Mo (space group Im-3m), in uniaxial strain normal to (111), lateral lattice held by r2SCAN meta-GGA (remark: past the first instability in r2SCAN) → strain energy (at 33% tensile strain) 1049.2 meV/atom, strain energy (at 36% tensile strain) 1182.5 meV/atom, strain energy (at 39% tensile strain) 1314.8 meV/atom, strain energy (at 42% tensile strain) 1446.6 meV/atom, strain energy (at 45% tensile strain) 1577.9 meV/atom, strain energy (at 48% tensile strain) 1708.8 meV/atom
the aqueous equilibrium [As(OH)3] + H4SiO4 ⇌ [As(H3SiO4)(OH)2] + H2O, ligand, in any protonation state: silicate by r²SCAN-D4/SMD//B3LYP-D4 with 12 explicit outer waters (remark: not checked against measurements, and ωB97M-V/SMD's mean absolute error on binding constants is 1.8 log units; a structure keeps a stray imaginary mode) → log10 of the equilibrium constant at 25 °C -0.2
HF + Sc(OH)₂(OSc(OH)₂(H₂O))(H₂O) = ScF(OH)₂(H₂O) + Sc(OH)₃(H₂O) (aqueous, left to right), undissociated molecules at 1 mol/L in pure water, no explicit solvent by PBE0-D3(BJ)/SMD//B3LYP-D4 (remark: checked against only a few measurements; the continuum hydrates HF too weakly) → Gibbs energy of reaction at 25 °C -24.0 kJ/mol
dissociation of C₃H₇NO₂S into H⁺ and C₃H₆NO₂S⁻ in aqueous solution, ligand, in any protonation state: L-cysteinate by r²SCAN-D4/SMD//B3LYP-D4 with no outer waters and a literature proton hydration energy (remark: the same calculation in ωB97M-V/SMD missed its lab check; the method's mean absolute error on like measurements is 3.4 log units) → pKa at 25 °C 10.8